DFT results

Task: estimate the DFT-r2SCAN result for Sc3Ir2Ga [P4/mmm].
Answer: intraband plasma frequency ωp (isotropic average) 3.409 eV, Drude plasma frequency for light polarized along c 3.724 eV, direction-averaged ρλ 21.40 10⁻¹⁶ Ω m² and ρλ product along [001] 22.05 10⁻¹⁶ Ω m²